Computed values

Crystal, Space group, Functional, Remark, Result, measured
KMgCoCl6, P312, r2SCAN+U+rVV10, -, V_zz(Cl) 16.4 ×10²¹ V/m²; electric field gradient asymmetry η at the chlorine nucleus 0.50; unsigned quadrupole coupling constant (QCC) of Cl 32.3 MHz; Cl NQR frequency ν_NQR (highest line) 16.8 MHz, -
trigonal BaCeInBr₆, P-31c, r2SCAN+U, -, shortest Ce–Br distance 2.93 Å; shortest Ba–Br distance 3.23 Å; shortest In–Br distance 3.33 Å, -
orthorhombic SrPrCuTe₃, Cmcm, HSE06, 4f levels left out, calculated E_gap 1.11 eV, -
cubic ScCo₃C, Pm-3m, r2SCAN, -, Sc magnetic moment -0.28 μB; Co magnetic moment 1.24 μB; C magnetic moment 0.05 μB, -
tetragonal Au₅SnGe, P4/mmm, r2SCAN, -, "ħω_p (intraband, unscreened) 6.22 eV; minimum unscreened ħω_p over polarizations 5.22 eV; lowest volume plasmon energy E_p 11.36 eV; −Re(ε)/Im(ε) at a wavelength of 633 nm 0.58; solar absorptance of an opaque sample 30 %; VLT (10 nm film) 20 %", -
CaRuO3, I4/mcm, r2SCAN, -, Curie transition temperature 546 K; mean-field ordering temperature 799 K; Weiss temperature θ_W 799 K; spin-wave bandwidth 452 meV, "CaRuO3 (perovskite, Pnma): Curie-Weiss temperature -138 K"
cubic CuCr₄Se₈, F-43m, r2SCAN, -, shortest Cu–Se distance 2.35 Å; shortest Cr–Se distance 2.48 Å, -
triclinic C₁₄H₁₈Co₂N₂O₁₄, P-1, r2SCAN+U+rVV10, -, calculated E_g (direct) 2.76 eV, -
YSc3Hf, P-1, r2SCAN, -, DOS at E_F 0.96 per eV per atom, -
rhombohedral CsBrO₃, R3m, r2SCAN, -, ab-plane hole mass 4.9 m_0; hole effective mass along the c axis 1.6 m_0, -
monoclinic CrVO₄, P2/c, HSE06, -, calculated E_g (direct) 2.26 eV, -
monoclinic RuSb₄, C2/c, r2SCAN+rVV10, -, Ru 4d electron count per atom (filled states) 7.6; band center ε_4d − E_F of occupied Ru states -2.23 eV; Sb 5s electron count per atom (filled states) 1.7; band center ε_5s − E_F of occupied Sb states -9.58 eV; Sb 5p electron count per atom (filled states) 3.2; band center ε_5p − E_F of occupied Sb states -3.32 eV, -